crystal, space group, case, theory, remark, result, experiment
lithium niobite (LiNbO2), -, -, AFQMC on the volume (against r²SCAN), -, volume correction ΔV/V from AFQMC -0.1 %, -
LaNiAs2, "P4/nmm, no. 129", -, r²SCAN+rVV10, -, enthalpy of formation -1.01 eV/atom, -
Rb2CdGeTe4, "I-42m, no. 121", -, HSE06, -, computed minimum direct energy gap 1.56 eV; computed E_g (with SOC) 1.04 eV, -
Sr4V4O11, "Pm, no. 6", -, HSE06, -, computed minimum direct energy gap 2.01 eV; density 5.15 g/cm^3; E_hull (compound itself excluded from the hull) 44 meV/atom, -
La3RuSi3, "C2/m, no. 12", -, r2SCAN, the magnetic order is undecided, net magnetic moment μ 0.00 Bohr magnetons per atom, -
CuAu-type NiPt(201) slab, -, -, r2SCAN, -, surface energy per unit area 2.01 J m⁻², -
KCuPO4·H2O, "P21/c, no. 14", -, r²SCAN+U, -, density 3.00 g/cm^3; E_hull (compound itself excluded from the hull) -3 meV/atom, -
Cu7V6O19, "P-1, no. 2", -, r²SCAN+U, -, computed minimum direct energy gap 1.04 eV, -
Bi2FeGaO6, "P1, no. 1", -, HSE06, -, computed minimum direct energy gap 3.25 eV, -
ErCrF6, "Fm-3m, no. 225", -, r2SCAN, -, enthalpy of formation -3.78 eV/atom, -
CoSbAs, "P21/c, no. 14", -, r2SCAN, -, bulk modulus B 124 GPa, -
CuGaSeS(010) slab, "Cc, no. 9", -, r2SCAN, -, E_vac − E_VBM 5.36 eV, -
Ti2In2N, "P-3m1, no. 164", -, r2SCAN, -, computed VBM–CBM gap 0.00 eV, -
CdGa2O4 spinel, -, -, r2SCAN, -, net magnetic moment μ 0.00 Bohr magnetons per atom, -
AgCd2InS4, "Pmn21, no. 31", -, r²SCAN+rVV10, -, density 4.85 g/cm^3; E_hull (compound itself excluded from the hull) 4 meV/atom; cohesive energy of the solid 3.27 eV/atom, -
LiSm2Rh2, "Immm, no. 71", -, r2SCAN, -, density 8.34 g/cm^3; E_hull (compound itself excluded from the hull) 2 meV/atom; electronic DOS g(E_F) 0.50 per eV per atom, -
ZrCuSiAs(102) slab, "P4/nmm, no. 129", -, r2SCAN, -, surface energy per unit area 1.35 J m⁻², -
Sc2SnSb, "Cmcm, no. 63", -, optB86b-vdW, -, enthalpy of formation -0.82 eV/atom, -
ScTiN2, "R-3m, no. 166", -, "r²SCAN+DMFT at 600 K with a fixed double counting, paramagnetic", -, computed paramagnetic-phase band gap from dynamical mean-field theory 0.0 eV; m*/m_band (DMFT) 1.15, -
FeCo4Al, P3m1, -, r2SCAN, -, bulk modulus B 187 GPa, -
Se, "R-3, no. 148", -, r²SCAN+rVV10, -, rigidity modulus 10 GPa; modulus of elasticity in tension 25 GPa, "Se (amorphous): shear modulus = 3.76 GPa (ultrasonic sound velocity), Young's modulus = 10 GPa"
Zr2ZnC(001) slab, "Cmcm, no. 63", -, r2SCAN, -, surface energy per unit area 1.70 J m⁻², -
Zr5Rh, Cmcm, (201) surface, r2SCAN, -, work function 3.52 eV, -
Ba2LaFe3O9, "P4/mmm, no. 123", -, r2SCAN, -, density 6.60 g/cm^3; E_hull (compound itself excluded from the hull) 16 meV/atom; cohesive energy of the solid 5.58 eV/atom; electronic DOS g(E_F) 0.13 per eV per atom, -